At the LDA level, α-LiAlO2 in R-3m (+1% biaxial strain in the (11-20) plane) (remark: without LO-TO splitting) shows a top zone-centre optical mode of 721 cm^-1.